{"compound": "VTi4N4", "space_group": "I4/m", "system": "(001) surface, slab thickness = 6.3 Å", "method": "r²SCAN+D3(BJ)", "workfunction [eV]": 2.93}